Computed values

Within HSE12, a (110) film of SrSiAs2 (about 10 Å thick (on the ordered crystal's own axes), with Bi for the outermost As) is found to have a theoretical energy band gap of 1.54 eV. Within SevenNet-0 (machine-learned potential), a neutral O vacancy in Cs5AgO2Te (space group P4/mmm) (36-atom cell, from the pure elements) is found to have a defect formation energy of 2.59 eV. The (101) facet of CsRu2As2 (space group I4/mmm) (7.7 Å film) was studied in DFT-PBEsol, where its work function equals 3.86 eV. Within DFT-r2SCAN, CaLa2RuO6 (space group P21/c) is found to have a lattice parameter along the a axis of 5.692 Å, a cell parameter along the b axis of 5.904 Å and a c lattice constant of 9.856 Å. Within SevenNet-l3i5 (machine-learned potential), Ti2TaMo3 (space group P3m1) is found to have a bulk modulus K of 192 GPa. The (010) facet of Mg2TaN3 (space group C2/m) (13.9 Å film) was studied in optPBE-vdW, where its ionization potential equals 4.73 eV. The (110) facet of WMo9 (space group P4/mmm) (8.9 Å film) was studied in r2SCAN+SOC (remark: doubtful), where its average DOS within approximately ±0.2 eV of the Fermi level equals 0.854 states/eV per atom. Within PET-OMat-S (machine-learned potential), a neutral Se vacancy (next to 1 Mn and 2 Pt) in a sheet of MnPt2Se6 (27-atom cell, from the pure elements) is found to have a defect formation energy of 1.50 eV. Within DFT-HSE06, F substituting for Cl (next to 1 Au) in Cs2CuAuCl6 (space group I4/mmm) (1 in 18) is found to have a theoretical max. energy gap near EF of 2.485 eV and a theoretical HOMO-LUMO gap of 1.571 eV. The (101) facet of MgIn2Po4 (space group I-42m) (11.4 Å film) was studied in HISS, where its electron affinity χ equals 4.23 eV. A sheet of tolbachite (CuCl2) (space group C2/m) (1 layer) was studied in DFT (LDA), where its average DOS within approximately ±0.2 eV of the Fermi level equals 1.054 states/eV per atom and its maximum spin magnetic moment on a single atom equals 0.000 μ_B. LaCoNiGa5 (space group Imm2) was studied in DFT-r2SCAN, where its bulk modulus K equals 98 GPa. A freestanding sheet of TiVSn2S8 (space group P2/m) (1 layer) was studied in r2SCAN+D3(BJ), where its net spin moment equals 0.08 μ_B/atom. A neutral As vacancy (4-fold site) in KMg2Cd2As3 (space group R-3m) (32-atom cell) was studied in DFT-HSE06 (remark: doubtful), where its total magnetization of the cell equals 0.500 μ_B and its maximum spin magnetic moment on a single atom equals 0.044 μ_B. When undoped Mg2SiO4 (forsterite, Pnma) is measured, the band gap is 8.8 eV. A substitutional Mo impurity at the Si site in Mg2SiO4 (space group P-3m1) (1 in 6) was studied in r2SCAN+D3(BJ), where its theoretical max. energy gap near EF equals 2.901 eV and its theoretical HOMO-LUMO gap equals 1.639 eV. A substitutional Ge impurity at the Sn site in Cu10Sn3 (space group P63/m) (1 in 6) was studied in DFT-r2SCAN, where its substitution energy E_sub equals 0.19 eV.